First-principles data

Crystal & Space group & System & Functional & Remark & Result & experiment \\
\hline
zinc beryllium sulfide (Zn3Be11S13) & P1 & - & r2SCAN meta-GGA & - & density 2.83 g/cm³; energy above competing phases 49 meV/atom; cohesive energy 4.23 eV/atom & - \\
BaY6Si3B6O24F2 & P3m1 & - & G0W0 with spin-orbit coupling & - & calculated band gap 8.16 eV & - \\
CdBrCl & R3m & temperature: 300 & r²SCAN+rVV10 & - & lattice thermal conductivity in its best direction at 300 K by the Boltzmann equation in r2SCAN 2.72 W/(m K); mean lattice thermal conductivity with one isotope of each element at 300 K by the Boltzmann equation in r2SCAN 2.09 W/(m K); share of the heat-carrying phonons' scattering that is by four-phonon collisions at 300 K by the Boltzmann equation in r2SCAN 12.5 %; free path beyond which half of the heat is carried at 300 K by the Boltzmann equation in r2SCAN 19.0 nm; lattice thermal conductivity along a at 300 K by the Boltzmann equation in r2SCAN 2.72 W/(m K); lattice thermal conductivity along b at 300 K by the Boltzmann equation in r2SCAN 2.72 W/(m K) & - \\
CaGe3Te4 & R3m & temperature: 600, bands: hse06, carriers: holes, doping: 19 & perturbation theory (r²SCAN) & - & electronic permittivity, as AMSET was given it 18.8 & - \\
Au2Be & I4/mmm & - & DFT-LDA & - & energy of formation -0.18 eV per atom & - \\
titanium indium oxide (Ti2InO) & P63/mmc & - & r²SCAN+rVV10 & - & shear modulus 71 GPa; Young's modulus 184 GPa & - \\
tantalum nitride (Ta4N5) & I4/m & - & r²SCAN+rVV10 & - & volume 11.1 Å³ per atom & - \\
wurtzite CdTe & P63mc & - & r2SCAN meta-GGA & - & energy of formation -0.57 eV per atom & CdTe (F-43m): formation enthalpy -24 kcal/mol (300 K) \\
zinc gallium oxide (Zn2Ga2O5) & Imm2 & - & HSE06 hybrid DFT & - & calculated least direct gap 2.79 eV & - \\
SrHoNiH5 & P21/c & - & r2SCAN meta-GGA & 4f moments left out & net moment 0.00 μB per atom & - \\
magnesium germanium nitride & I-42d & - & r²SCAN+rVV10 & - & density 4.45 g/cm³; energy above competing phases 26 meV/atom; cohesive energy 4.63 eV/atom & MgGeN2 (Pna21): density 4.41 g/cm³ (X-ray density, X-ray powder diffraction) \\
PZT 75/25 & R3c & - & r2SCAN meta-GGA & - & net moment 0.00 μB per atom & - \\